First-principles data

clean molybdenum (110) surface, reaction Mo(PhEt)2 → Mo(PhEt)* + PhEt* (Mo(PhEt)2 = bis(ethylbenzene)molybdenum) at a full inhibitor layer of butanethiol (bound by BuSH → C4H9S* + ½ H2; 5.9 per nm²), surface cell area 1.54 nm², p = 10 Pa | transition-state theory on rev-vdW-DF2//r²SCAN+rVV10 (remark: not checked against measurements; a structure isn't fully relaxed; a surface atom is drawn up, over an unknown barrier; from a constrained structure, not a true saddle; the final products' energy is unknown; the top may be a constrained point on the way into the layer; with estimated vibrations) | base-10 logarithm of the per-site net rate in s⁻¹ at 150 °C, assuming no competing reactions: -105.5 | base-10 logarithm of the per-site net rate in s⁻¹ at 250 °C, assuming no competing reactions: -85.8 | base-10 logarithm of the per-site net rate in s⁻¹ at 350 °C, assuming no competing reactions: -72.3
amorphous MoO<sub>3</sub> with an OH density of 4.1 nm⁻², as a model of native Mo oxide, reaction O-H* + HfCl4 → O-HfCl3* + HCl at a full inhibitor layer of aniline (bound by aniline + OH* → C6H6N* + H2O; 2.7 per nm²), surface cell area 1.46 nm², p = 10 Pa | transition-state theory on r²SCAN+rVV10 (remark: not checked against measurements; a structure isn't fully relaxed; from a constrained structure, not a true saddle; one patch of a glass that a learned potential made; with estimated vibrations) | base-10 logarithm of the per-site net rate in s⁻¹ at 150 °C, assuming no competing reactions: 4.2 | base-10 logarithm of the per-site net rate in s⁻¹ at 250 °C, assuming no competing reactions: 4.1 | base-10 logarithm of the per-site net rate in s⁻¹ at 350 °C, assuming no competing reactions: 4.1